First-principles data

* Ga-Zn-O in the amorphous phase (Ga:Zn at. ratio 5:1), O atom (bonded to 3 Ga; 3.74 Å from the defect) at interstitial H (charge +1; as a hydroxyl; nearest metals Ga at 2.3 Å, Ga at 2.3 Å, Ga at 2.5 Å, Ga at 3.3 Å and Ga at 3.3 Å): HSE06 on r2SCAN geometries (remark: such values missed their lab check; a learned potential made the glass) nuclear quadrupole coupling constant C_Q of ¹⁷O 5.51 MHz
* amorphous phase of In-Ga-Zn-O with 3:1:1 cation stoichiometry, O atom (bonded to 1 In, 1 Ga and 2 Zn; 2.82 Å from the defect) at an O vacancy holding two H (charge 0; as two H on metals; the missing O was bonded to 2 In and 1 Ga; nearest metals In at 1.8 Å, Ga at 2.0 Å, In at 2.9 Å, Zn at 3.1 Å and In at 3.3 Å): LAK on r2SCAN geometries (remark: such values missed their lab check; a learned potential made the glass; includes a lasting rearrangement of the glass) nuclear quadrupole coupling constant C_Q of ¹⁷O 2.69 MHz
* amorphous phase of In-Ga-Zn-O with 2:1:2 cation stoichiometry, O atom (bonded to 1 In, 1 Ga and 2 Zn; 2.79 Å from the defect) at interstitial H (charge -1; as H on metal; nearest metals In at 1.8 Å, In at 2.0 Å, Zn at 2.4 Å, Zn at 2.7 Å and In at 3.2 Å): HSE06 on r2SCAN geometries (remark: such values missed their lab check; a learned potential made the glass; usually not the lowest form at this charge) nuclear quadrupole coupling constant C_Q of ¹⁷O -2.04 MHz
* In-Ga-O in the amorphous phase (In:Ga at. ratio 1:5), O atom (bonded to 2 In and 1 Ga; 3.32 Å from the defect) at interstitial H (charge -1; as a hydroxyl; nearest metals Ga at 2.5 Å, Ga at 2.5 Å, Ga at 2.6 Å, Ga at 2.6 Å and Ga at 2.9 Å): HSE06 on r2SCAN geometries (remark: such values missed their lab check; a learned potential made the glass; metals trap two of the electrons, and in HSE06 such forms are almost never as stable as charge +1; includes a lasting rearrangement of the glass) nuclear quadrupole coupling constant C_Q of ¹⁷O 3.94 MHz
* amorphous InGaZnO4 (cooled at 270 K/ps), O atom (bonded to 2 In, 1 Ga and 1 Zn; 2.72 Å from the defect) at two interstitial H from a split H2 (charge 0; as one H on metal and a hydroxyl; the metals nearest to either H are Zn at 1.7 Å, In at 2.1 Å, Zn at 2.5 Å, Zn at 2.5 Å and In at 2.7 Å): r²SCAN (remark: such values missed their lab check; a learned potential made the glass) nuclear quadrupole coupling constant C_Q of ¹⁷O -1.50 MHz, EFG tensor asymmetry 0.09
* amorphous phase of In-Ga-Zn-O with 3:2:1 cation stoichiometry, O atom (bonded to 3 In and 1 Ga; 3.82 Å from the defect) at an O vacancy holding one H (charge +1; as H on metal; the missing O was bonded to 3 In; nearest metals In at 2.0 Å, In at 2.5 Å, In at 3.2 Å, In at 3.3 Å and Ga at 3.5 Å): r²SCAN (remark: such values missed their lab check; a learned potential made the glass) nuclear quadrupole coupling constant C_Q of ¹⁷O 3.10 MHz, EFG tensor asymmetry 0.55
* amorphous phase of In-Ga-Zn-O with 2:3:1 cation stoichiometry, O atom (bonded to 1 In and 2 Ga; 3.74 Å from the defect) at an O vacancy holding two H (charge 0; as two H on metals; the missing O was bonded to 2 In and 2 Ga; nearest metals Ga at 2.2 Å, In at 2.3 Å, In at 2.4 Å, Ga at 2.5 Å and In at 3.4 Å): LAK on r2SCAN geometries (remark: such values missed their lab check; a learned potential made the glass) nuclear quadrupole coupling constant C_Q of ¹⁷O 5.29 MHz
* In-Zn-O in the amorphous phase (In:Zn at. ratio 1:1), O atom (bonded to 3 In and 1 Zn; 3.19 Å from the defect) at interstitial H (charge +1; as a hydroxyl; nearest metals In at 2.4 Å, Zn at 2.4 Å, In at 2.7 Å, Zn at 2.7 Å and In at 2.7 Å): LAK on r2SCAN geometries (remark: such values missed their lab check; a learned potential made the glass) nuclear quadrupole coupling constant C_Q of ¹⁷O -2.79 MHz
* amorphous In-Ga-Zn oxide (In:Ga:Zn = 1:1:4), O atom (bonded to 3 In; 3.96 Å from the defect) at interstitial H (charge -1; as H on metal; nearest metals Zn at 1.7 Å, In at 2.0 Å, Zn at 2.8 Å, In at 3.3 Å and Zn at 3.4 Å): r²SCAN (remark: such values missed their lab check; a learned potential made the glass; usually not the lowest form at this charge) nuclear quadrupole coupling constant C_Q of ¹⁷O 3.82 MHz, EFG tensor asymmetry 0.49
* In2O3 with an amorphous structure, O atom (bonded to 4 In at 2.14 to 2.28 Å), sample 7, generated by quenching, no defect introduced: HSE06 on r2SCAN geometries (remark: such values missed their lab check; a learned potential made the glass) nuclear quadrupole coupling constant C_Q of ¹⁷O 2.03 MHz
* Ga-Zn-O in the amorphous phase (Ga:Zn at. ratio 2:1), O atom (bonded to 2 Ga and 1 Zn at 1.83 to 1.96 Å) (the higher in coupling of 2 such), sample 8, generated by quenching, no defect introduced: r²SCAN (remark: such values missed their lab check; a learned potential made the glass) nuclear quadrupole coupling constant C_Q of ¹⁷O 5.52 MHz, EFG tensor asymmetry 0.72
* Ga2O3 with an amorphous structure, O atom (bonded to 3 Ga at 1.85 to 1.95 Å) (the highest in coupling of 3 such), sample 6, generated by quenching, no defect introduced: HSE06 on r2SCAN geometries (remark: such values missed their lab check; a learned potential made the glass) nuclear quadrupole coupling constant C_Q of ¹⁷O 6.59 MHz
* amorphous In-Ga-Zn oxide (In:Ga:Zn = 2:1:3), O atom (bonded to 2 In and 2 Zn; to 2 In and 1 Zn without the defect; 3.45 Å from the defect) at interstitial H (charge -1; as H on metal; nearest metals Ga at 1.6 Å, In at 2.1 Å, In at 2.9 Å, Zn at 3.4 Å and Ga at 3.7 Å): HSE06 on r2SCAN geometries (remark: such values missed their lab check; a learned potential made the glass; usually not the lowest form at this charge; includes a lasting rearrangement of the glass; the sign means little, as η is near 1) nuclear quadrupole coupling constant C_Q of ¹⁷O -2.88 MHz
* amorphous phase of In-Ga-Zn-O with 5:1:6 cation stoichiometry, O atom (bonded to 2 In and 2 Zn; 2.66 Å from the defect) at an O vacancy with one H 3.7 Å away (charge -1; as H on metal; the missing O was bonded to 2 In and 2 Zn; the metals nearest to the vacant site are Zn at 1.8 Å, In at 2.0 Å, Zn at 2.3 Å, In at 2.7 Å and In at 3.4 Å): HSE06 on r2SCAN geometries (remark: such values missed their lab check; a learned potential made the glass; it may ionize in a larger cell; metals trap two of the electrons, and in HSE06 such forms are almost never as stable as charge +1) nuclear quadrupole coupling constant C_Q of ¹⁷O -2.52 MHz
* In-Zn-O in the amorphous phase (In:Zn at. ratio 1:5), O atom (bonded to 4 Zn at 1.93 to 2.04 Å), sample 5, generated by quenching, no defect introduced: HSE06 on r2SCAN geometries (remark: such values missed their lab check; a learned potential made the glass; the sign means little, as η is near 1) nuclear quadrupole coupling constant C_Q of ¹⁷O -2.67 MHz
* amorphous In-Zn oxide (In:Zn = 1:2), O atom (bonded to 1 In and 3 Zn; 3.23 Å from the defect) at interstitial H (charge -1; as H on metal; nearest metals Zn at 1.6 Å, In at 1.9 Å, Zn at 2.1 Å, Zn at 2.6 Å and Zn at 3.2 Å): LAK on r2SCAN geometries (remark: such values missed their lab check; a learned potential made the glass; usually not the lowest form at this charge; the sign means little, as η is near 1) nuclear quadrupole coupling constant C_Q of ¹⁷O -1.76 MHz
* Ga-Zn-O in the amorphous phase (Ga:Zn at. ratio 1:2), O atom (bonded to 1 Ga and 2 Zn; to 1 Ga and 3 Zn without the defect; 1.85 Å from the defect) at an O vacancy (charge +2; the missing O was bonded to 2 Ga and 2 Zn; nearest metals Zn at 2.1 Å, Ga at 2.5 Å, Ga at 2.6 Å, Ga at 2.6 Å and Zn at 2.7 Å): r²SCAN (remark: such values missed their lab check; a learned potential made the glass) nuclear quadrupole coupling constant C_Q of ¹⁷O 4.95 MHz, EFG tensor asymmetry 0.13
* Ga-Zn-O in the amorphous phase (Ga:Zn at. ratio 1:5), O atom (bonded to 4 Zn; 3.70 Å from the defect) at interstitial H (charge -1; as a hydroxyl; nearest metals Zn at 2.3 Å, Zn at 2.3 Å, Zn at 2.4 Å, Zn at 2.4 Å and Zn at 2.5 Å): HSE06 on r2SCAN geometries (remark: such values missed their lab check; a learned potential made the glass; it may ionize in a larger cell; metals trap two of the electrons, and in HSE06 such forms are almost never as stable as charge +1; includes a lasting rearrangement of the glass) nuclear quadrupole coupling constant C_Q of ¹⁷O -3.65 MHz
* amorphous phase of In-Ga-Zn-O with 1:3:2 cation stoichiometry, O atom (bonded to 1 In and 2 Ga; 2.70 Å from the defect) at an O vacancy (charge 0; the missing O was bonded to 3 Ga; nearest metals Ga at 1.6 Å, Ga at 2.5 Å, Zn at 2.6 Å, Ga at 2.6 Å and Ga at 3.3 Å): r²SCAN (remark: such values missed their lab check; a learned potential made the glass; the sign means little, as η is near 1) nuclear quadrupole coupling constant C_Q of ¹⁷O -3.38 MHz, EFG tensor asymmetry 0.92
* In-Ga-O in the amorphous phase (In:Ga at. ratio 2:1), O atom (bonded to 2 In and 2 Ga; 2.86 Å from the defect) at an O vacancy (charge 0; the missing O was bonded to 2 In and 1 Ga; nearest metals Ga at 1.6 Å, In at 2.0 Å, In at 2.6 Å, In at 3.1 Å and In at 3.4 Å): r²SCAN (remark: such values missed their lab check; a learned potential made the glass) nuclear quadrupole coupling constant C_Q of ¹⁷O -3.41 MHz, EFG tensor asymmetry 0.45
* amorphous In-Zn oxide (In:Zn = 5:1), O atom (bonded to 3 In and 1 Zn; 3.54 Å from the defect) at an O vacancy holding two H (charge 0; as two H on metals; the missing O was bonded to 3 In; nearest metals In at 2.0 Å, In at 2.1 Å, In at 2.2 Å, In at 3.3 Å and Zn at 3.3 Å): r²SCAN (remark: such values missed their lab check; a learned potential made the glass) nuclear quadrupole coupling constant C_Q of ¹⁷O -1.91 MHz, EFG tensor asymmetry 0.34
* amorphous phase of In-Ga-Zn-O with 10:1:1 cation stoichiometry, O atom (bonded to 3 In at 2.02 to 2.16 Å), sample 7, generated by quenching, no defect introduced: HSE06 on r2SCAN geometries (remark: such values missed their lab check; a learned potential made the glass; the sign means little, as η is near 1) nuclear quadrupole coupling constant C_Q of ¹⁷O 5.42 MHz
* amorphous In-Ga-Zn oxide (In:Ga:Zn = 5:1:3), O atom (bonded to 1 Ga and 3 Zn; 3.16 Å from the defect) at an O vacancy holding one H (charge -1; as H on metal; the missing O was bonded to 2 In and 2 Zn; nearest metals Zn at 1.7 Å, Zn at 2.0 Å, In at 2.3 Å, In at 2.4 Å and Ga at 3.5 Å): HSE06 on r2SCAN geometries (remark: such values missed their lab check; a learned potential made the glass; it may ionize in a larger cell; metals trap two of the electrons, and in HSE06 such forms are almost never as stable as charge +1) nuclear quadrupole coupling constant C_Q of ¹⁷O 3.50 MHz
* amorphous phase of In-Ga-Zn-O with 1:3:6 cation stoichiometry, O atom (bonded to 1 Ga and 3 Zn; 3.03 Å from the defect) at interstitial H (charge -1; as H on metal; nearest metals Zn at 1.6 Å, In at 2.2 Å, Zn at 2.6 Å, Ga at 2.7 Å and Ga at 3.1 Å): LAK on r2SCAN geometries (remark: such values missed their lab check; a learned potential made the glass; usually not the lowest form at this charge; includes a lasting rearrangement of the glass) nuclear quadrupole coupling constant C_Q of ¹⁷O 2.57 MHz